With r²SCAN+rVV10, we obtain for Fe2CoNi in Pmm2 (remark: doubtful: it includes the strain energy of another functional's geometry) a formation energy of 0.0 eV atom⁻¹.
With DFT-PBE, we obtain for Na2CuBiF6 in P4/mmm a formation energy of -2.1 eV atom⁻¹.
Calculations on MnPd3B2C2 in P-6m2 with DFT-PBE (remark: doubtful: it includes the strain energy of another functional's geometry) yield a formation energy of 0.5 eV atom⁻¹.
With vdW-DF-cx, we obtain for MgPbO2 in P4mm (remark: doubtful: it relaxed to a cell whose proportions differ from the given one's by over 8%) a formation energy of -1.8 eV atom⁻¹.
With DFT (LDA), we obtain for B20 NiSi (remark: doubtful: it includes the strain energy of another functional's geometry) a formation energy of -0.5 eV atom⁻¹. In the lab, NiSi (Pnma) shows a formation enthalpy of -20.6 kcal/mol (298 K).
Calculations on Na2YAuBr6 in Fm-3m with revPBE yield a formation energy of -1.4 eV atom⁻¹.
Calculations on CaMg2Bi2 in P-3m1 with DFT (LDA) yield a formation energy of -0.6 eV atom⁻¹.
Calculations on Pb2SSe in R-3m with optB88-vdW yield a formation energy of -0.7 eV atom⁻¹.
With PBE+U, we obtain for VFe5O8 in C2/m a formation energy of -1.8 eV atom⁻¹.
Calculations on BiPSeTe2 in R3m with MS2 (remark: doubtful: it includes the strain energy of another functional's geometry) yield a formation energy of 0.0 eV atom⁻¹.
With PET-OMAD-S (machine-learned potential), we obtain for anticotunnite Rb2S a formation energy of -1.0 eV atom⁻¹. In the lab, Rb2S (Fm-3m) shows a formation enthalpy of -88 kcal/mol.
Calculations on BaMnAu2 in P4/mmm with DFT-PBE (remark: doubtful: it includes the strain energy of another functional's geometry) yield a formation energy of -0.2 eV atom⁻¹.